## threefold-coordinated Ga with a dangling bond, bonded to two As and one O, near the interface of Al2O3 on the Ga-terminated GaAs(001) surface, 0.5 Å into the GaAs from interface 2, the lower cation-terminated (001) face of GaAs against Al2O3, total charge +1, reaction: Ga-H + H in a bond of the channel → bare Ga + H2
HISS results
remark: one path at one site in one model; the bonds that change differ from those named; not checked against measurements
reverse barrier: 1.26 eV

## Si dangling bond with two Ge back bonds and one O back bond near the interface between a HfO2/SiO2 stack and Si0.75Ge0.25(001) strained to the Si lattice constant, 0.4 Å into the Si0.75Ge0.25 from interface 4, the lower (001) face of Si0.75Ge0.25 against SiO2, total charge 0, reaction: among the atoms of Si-H + HCl, a step that breaks Si-H, O-H and Hf-Cl and forms Si-Cl and H-H
RPBE results
remark: one path at one site in one model; a more direct path may be much lower; the products have a lower arrangement; not checked against measurements
reverse barrier: 0.85 eV

## Ru(0001) at a terrace loading of 6.0 Cl/nm², etch step *RuCl2 + *Cl → RuCl3(g) (the Ru is an adatom, and takes Cl from the terrace), simulation cell with a 1.01 nm² cross-section parallel to the surface
rev-vdW-DF2//r²SCAN+rVV10 results
remark: not checked against measurements; the product is barely a minimum
reverse barrier height referenced to the adsorbed products: 0.02 eV

## SiO2 layer on Si(001) (model no. 2), Si dangling bond (backed by three Si, a centre of the Pb family) near the interface, 1.2 Å into the Si from interface 2, total charge 0, reaction: Si-H + HF → Si-F + H2
HSE06 results
remark: one path at one site in one model; more than one step, with one saddle converged; the products have a lower arrangement; not checked against measurements
reverse barrier: 1.88 eV

## Si(111), with one F on each top Si atom, etch step (*Si)2SiF2 + HF(g) → (*Si)SiF3 + *SiH (HF breaking the Si-Si back bond; once the site has reacted with 1 F2), 1.15 nm² cell
r²SCAN+rVV10 results
remark: this method missed its lab check on barriers; an adsorbed atom starts beneath the surface; other bonds change too
reverse barrier: 2.21 eV

## V_O defect in the interface region of a-HfO2 on a-InGaZnO4, 0.1 Å into the amorphous InGaZnO4 from interface 2, total charge +2, reaction: H in the O vacancy + H on a nearby anion → the vacancy + H2
HSE06 results
remark: one path at one site in one model; not checked against measurements
reverse barrier: 0.13 eV

## Si dangling bond backed by three C near the nitrided SiO2/4H-SiC interface on the polar faces, 0.7 Å into the 4H-SiC from interface 1, the Si face, (0001), of 4H-SiC against nitrided SiO2, total charge 0, reaction: Si• + HF → Si-F + H
HSE06 results
remark: one path at one site in one model; the products have a lower arrangement; not checked against measurements
reverse barrier: 1.06 eV

## V_O defect in the interface region of a-Al2O3 on a-InGaZnO4, 6.6 Å into the amorphous InGaZnO4 from interface 2, total charge +2, reaction: H in the O vacancy + H on a nearby anion → the vacancy + H2
HSE06 results
remark: one path at one site in one model; not checked against measurements
reverse barrier: 0.68 eV

## dangling bond on an N atom bonded to three Ga, near SiO2/polar-GaN interfaces, 0.8 Å into the GaN from interface 2, the N face, (000-1), of GaN against SiO2, total charge 0, reaction: N• + H2 → N-H + H
r2SCAN results
remark: one path at one site in one model; not checked against measurements
reverse barrier: 0.65 eV

## regular Al-O bond near the interface of Al2O3 on cation-terminated In0.5Ga0.5As(001), 1.3 Å into the amorphous Al2O3 from interface 1, the upper cation-terminated (001) face of In0.5Ga0.5As against Al2O3, total charge 0, reaction: among the atoms of Al-O + H2, a step that breaks Ga-O, O-Al, O-Al and H-H and forms Ga-H, In-O and O-H
HSE06 results
remark: one path at one site in one model; a more direct path may be much lower; not checked against measurements
reverse barrier: 0.89 eV

## GaN(0001), with NH2 on three in four of the top Ga atoms and NH3 on the rest, etch step *Ga + *NH2 + HF(g) → *Ga-F + NH3(g) (HF turning NH2 into NH3), 1.05 nm² cell
HSE06-D3(BJ)//r²SCAN+rVV10 results
remark: not checked against measurements; a barrierless path may exist; a higher saddle may lie on the way; the polar slab has an unscreened field; the saddle covers only a later part of the step; the saddle covers only part of the step
reverse barrier height referenced to the adsorbed products: 0.26 eV

## silicon dangling bond with back bonds to two oxygen atoms and one silicon atom near the interface of SiO2 with Si0.75Ge0.25(110) strained to match the silicon lattice, 1.4 Å into the amorphous SiO2 from interface 1, total charge 0, reaction: Si• + H2O → Si-OH + H
RPBE results
remark: one path at one site in one model; the released atom ends up bonded, not free; an end point may not be fully relaxed; more than one step, with one saddle converged; not checked against measurements
reverse barrier: 0.99 eV

## an O vacancy near the interface of amorphous HfO2 on amorphous SiO2, 0.8 Å into the amorphous SiO2 from interface 1, total charge +2, reaction: H in the O vacancy + H on a nearby anion → the vacancy + H2
HISS results
remark: one path at one site in one model; an end point may not be fully relaxed; may include a change elsewhere in the stack; more than one step, with one saddle converged; the products have a lower arrangement; not checked against measurements
reverse barrier: 1.09 eV

## a Si dangling bond (backed by three Si) near the interface of Al2O3 on Si(001), 0.9 Å into the Si from interface 1, the upper (001) face of Si against Al2O3, total charge 0, reaction: Si• + H2O → Si-OH + H
HSE06 results
remark: one path at one site in one model; the bonds that change differ from those named; the released atom ends up bonded, not free; not checked against measurements
reverse barrier: 1.81 eV

## unpassivated In0.5Ga0.5As(110) surface, etch step *AsH2 + *AsH → *As + AsH3(g) (AsH3 forming from AsH2 and a neighbouring AsH; once the site has reacted with 3 HF), simulation cell with a 1.46 nm² cross-section parallel to the surface
HSE06-D3(BJ)//r²SCAN+rVV10 results
remark: not checked against measurements; a higher saddle may lie on the way; the alloy is an ordered stand-in; the initial surface may have a lower form; the saddle covers only a later part of the step; the saddle covers only part of the step
reverse barrier height referenced to the adsorbed products: 0.21 eV

## uncovered amorphous InGaZnO4 surface, etch step *GaF2 + HF(g) → *GaF2-F + H (on 1 O) (HF splitting its H-F bond; once the site has reacted with 2 HF), simulation cell with a 1.16 nm² cross-section parallel to the surface
r²SCAN+rVV10 results
remark: not checked against measurements; a lower path may exist; a surface atom is also pulled from its site; one patch of a glass that a learned potential made; other bonds change too; the product isn't quite the equation's
reverse barrier: 0.50 eV